Task: estimate the DFT-PBEsol result for In2HgPt3 (space group P4/mmm, no. 123) (+3% biaxial strain parallel to (001)).
Answer: density of electronic states g(E) within roughly 0.2 eV on either side of the Fermi level 0.447 states/eV per atom and mean in-plane stress (negative in compression) 0.403 GPa

Task: estimate the AM05 result for a nanosheet of MoTe2 (ε_biax = +1.6% in plane).
Answer: density of electronic states g(E) within roughly 0.2 eV on either side of the Fermi level 0.210 states/eV per atom, strain energy 6.782 meV per atom and mean normal membrane stress (tension positive) 1.823 N/m

Task: estimate the DFT (LDA) result for NiHf2Si2 (space group C2/m, no. 12) (+2.4% biaxial (001) strain at constant perpendicular cell length).
Answer: density of electronic states g(E) within roughly 0.2 eV on either side of the Fermi level 0.539 states/eV per atom

Q: What does r²SCAN+D3(BJ)-ATM give for ZnZrMg (space group P4/nmm, no. 129)?
A: The density of electronic states g(E) within roughly 0.2 eV on either side of the Fermi level is 0.513 states/eV per atom.

Q: What does MS-PBEl give for TaSiGe (space group P3112) (-1.6% uniaxial strain along [0001])?
A: The density of electronic states g(E) within roughly 0.2 eV on either side of the Fermi level is 0.333 states/eV per atom.

Q: What does DFT-r2SCAN give for HfSc3N4 (space group Cmmm, no. 65) (-3% strain applied along the [001] axis)?
A: The density of electronic states g(E) within roughly 0.2 eV on either side of the Fermi level is 0.136 states/eV per atom, the strain energy is 14.77 meV per atom and the applied uniaxial stress (σ > 0 for tension) is -13.93 GPa.

Q: What does DFT-PBEsol give for Cd2Sn2SeTe3 (space group R-3m, no. 166) (at the lattice parameters of Sn2Hg2SeTe3)?
A: The density of electronic states g(E) within roughly 0.2 eV on either side of the Fermi level is 0.174 states/eV per atom.

Task: estimate the DFT-HSE06 result for Sc2PdCu (space group P4/mmm).
Answer: density of electronic states g(E) within roughly 0.2 eV on either side of the Fermi level 0.517 states/eV per atom and average Fermi velocity 6.887 10⁵ m/s

Task: estimate the WC result for Al4CoPt2Ir (space group Cmmm, no. 65).
Answer: density of electronic states g(E) within roughly 0.2 eV on either side of the Fermi level 0.293 states/eV per atom

Q: What does DFT-r2SCAN give for La2Ir4GeSn3 (space group P-4m2)?
A: The density of electronic states g(E) within roughly 0.2 eV on either side of the Fermi level is 0.540 states/eV per atom.

Q: What does DFT-PBEsol give for SnFe3 (space group P6_3/mmc, no. 194) (+0.5% strain applied along the [1-100] axis)?
A: The density of electronic states g(E) within roughly 0.2 eV on either side of the Fermi level is 0.663 states/eV per atom, the spin polarisation in the vicinity of the Fermi level is -6.71 %, the maximum local spin moment is 2.246 μB, the strain energy is 0.181 meV per atom and the applied uniaxial stress (σ > 0 for tension) is 0.747 GPa.
As measured, unstrained SnFe3 (D0_19, P63/mmc) has an ordered moment of 2.27 μB (for Fe, 77 K).

Q: What does DFT-HSE06 give for Ta2As2P (space group Cm, no. 8)?
A: The density of electronic states g(E) within roughly 0.2 eV on either side of the Fermi level is 0.425 states/eV per atom.

Q: What does DFT-PBEsol give for NbAu6Zn (space group P4/mmm)?
A: The density of electronic states g(E) within roughly 0.2 eV on either side of the Fermi level is 0.476 states/eV per atom, the elastic stiffness coefficient c11 is 152.7 GPa, the elastic stiffness coefficient c12 is 165.7 GPa, the elastic stiffness coefficient c13 is 149.4 GPa, the elastic stiffness coefficient c33 is 257.6 GPa and the elastic stiffness coefficient c44 is 51.55 GPa.

Q: What does r²SCAN+D3(BJ)-ATM give for Hf5C4N (space group Immm, no. 71)?
A: The density of electronic states g(E) within roughly 0.2 eV on either side of the Fermi level is 0.132 states/eV per atom.

Task: estimate the r²SCAN+SOC result for Co2AgTi (space group P4/mmm, no. 123) (remark: doubtful).
Answer: density of electronic states g(E) within roughly 0.2 eV on either side of the Fermi level 0.385 states/eV per atom, maximum local spin moment 1.103 μB and largest single-atom μ_orb (magnitude) 0.045 μB

Q: What does DFT-PBEsol give for V2ZrC2 (space group Immm, no. 71)?
A: The density of electronic states g(E) within roughly 0.2 eV on either side of the Fermi level is 0.367 states/eV per atom.

Task: estimate the DFT-PBEsol result for Al3GaAsSb3 (space group P3m1, no. 156) (+2% biaxial strain parallel to (10-10)) (remark: doubtful: the k-mesh, or the interpolation on it, may be too coarse).
Answer: density of electronic states g(E) within roughly 0.2 eV on either side of the Fermi level 0.032 states/eV per atom

Q: What does DFT (LDA) give for ordered HfSi0.5Ge1.5 (space group C2, no. 5)?
A: The density of electronic states g(E) within roughly 0.2 eV on either side of the Fermi level is 0.326 states/eV per atom.

Q: What does DFT-r2SCAN give for β-WB (space group Cmcm) (+1.6% uniaxial strain along [010], other dimensions held)?
A: The density of electronic states g(E) within roughly 0.2 eV on either side of the Fermi level is 0.393 states/eV per atom, the average Fermi velocity is 6.714 10⁵ m/s, the strain energy is 4.505 meV per atom and the applied uniaxial stress (σ > 0 for tension) is 8.244 GPa.

Q: What does DFT-HSE06 give for NbTaCaBaO6 (space group F-43m, no. 216) (+3% strain along [001], no Poisson relaxation)?
A: The density of electronic states g(E) within roughly 0.2 eV on either side of the Fermi level is 0.232 states/eV per atom, the strain energy is 12.15 meV per atom and the applied uniaxial stress (σ > 0 for tension) is 9.304 GPa.

Q: What does r²SCAN+SOC give for LiCuAg3Zn4 (space group Imm2) (+1.5% biaxial strain in the (010) plane, other dimensions held)?
A: The density of electronic states g(E) within roughly 0.2 eV on either side of the Fermi level is 0.260 states/eV per atom.

Task: estimate the DFT-HSE06 result for ordered Nb3Al0.5In0.5 (space group Pm-3, no. 200).
Answer: density of electronic states g(E) within roughly 0.2 eV on either side of the Fermi level 0.741 states/eV per atom

Q: What does DFT-r2SCAN give for CuTiB (space group P-3m1, no. 164)?
A: The density of electronic states g(E) within roughly 0.2 eV on either side of the Fermi level is 0.434 states/eV per atom.

Task: estimate the r²SCAN+rVV10 result for AlCuNiHf (space group P-3m1, no. 164).
Answer: density of electronic states g(E) within roughly 0.2 eV on either side of the Fermi level 0.422 states/eV per atom

Q: What does DFT-PBEsol give for Cu3AsS2Se2 (space group Fmm2, no. 42)?
A: The density of electronic states g(E) within roughly 0.2 eV on either side of the Fermi level is 0.272 states/eV per atom.

Q: What does DFT (LDA) give for SnCd3S3Se (space group P4/mmm, no. 123)?
A: The density of electronic states g(E) within roughly 0.2 eV on either side of the Fermi level is 0.164 states/eV per atom.

Q: What does optB88-vdW give for CdCu2Y2 (space group Immm, no. 71)?
A: The density of electronic states g(E) within roughly 0.2 eV on either side of the Fermi level is 0.823 states/eV per atom.

Task: estimate the DFT (LDA) result for Al4N2AsSb (space group Pmm2).
Answer: density of electronic states g(E) within roughly 0.2 eV on either side of the Fermi level 0.219 states/eV per atom

Task: estimate the DFT-r2SCAN result for Co4IrTi (space group F-43m, no. 216) (remark: doubtful).
Answer: density of electronic states g(E) within roughly 0.2 eV on either side of the Fermi level 0.743 states/eV per atom, spin polarisation in the vicinity of the Fermi level -29.88 % and maximum local spin moment 1.915 μB

Q: What does rVV10 give for Au2ClF3 (space group C2, no. 5)?
A: The density of electronic states g(E) within roughly 0.2 eV on either side of the Fermi level is 0.408 states/eV per atom, the polycrystalline shear modulus in the Voigt-Reuss-Hill approximation is 6.65 GPa, the VRH Young's modulus is 18.81 GPa and the ν_VRH is 0.415.

Q: What does DFT-HSE06 give for NpAsS (space group P4/nmm, no. 129) (+1.5% biaxial (001) strain at constant perpendicular cell length)?
A: The density of electronic states g(E) within roughly 0.2 eV on either side of the Fermi level is 0.246 states/eV per atom, the spin polarisation in the vicinity of the Fermi level is 45.85 % and the maximum local spin moment is 3.505 μB.

Task: estimate the DFT-PBEsol result for AlFe2Sc2 (space group Immm, no. 71).
Answer: density of electronic states g(E) within roughly 0.2 eV on either side of the Fermi level 0.905 states/eV per atom, spin polarisation in the vicinity of the Fermi level -22.48 %, polycrystalline shear modulus in the Voigt-Reuss-Hill approximation 44.98 GPa, VRH Young's modulus 119.6 GPa, maximum local spin moment 0.593 μB and ν_VRH 0.329